Simulation summary

At the r2SCAN+rVV10 level, an isolated slab with 6 metal-atom layers built from bulk P21/c ZrO2 in the (111) orientation (bare, 1 Ge substituting Zr per 49 Å² of cell area, dopants placed mid-slab) (remark: not checked against measurements) shows an average effective coordination number (ECN) of germanium atoms of 5.7, a mean Ge bond distance of 1.931 angstrom, an average Bader charge of Ge of 2.49 e and a mean bond-vector change far from the dopant atoms of 0.04 angstrom.

At the r2SCAN+rVV10 level, a free-standing (001) slab of antipolar orthorhombic (Pbca) Hf0.5Zr0.5O2 with 6 cation layers (indexed on a 10.0 × 5.2 × 5.1 Å cell, Hf and Zr in alternate planes, bare, doped with 1 Ge for Hf per 53 Å² cell, dopants in the second cation layer) (remark: not checked against measurements) shows an average effective coordination number (ECN) of germanium atoms of 4.8, a mean Ge bond distance of 1.833 angstrom, an average Bader charge of Ge of 2.50 e and a mean bond-vector change far from the dopant atoms of 0.02 angstrom.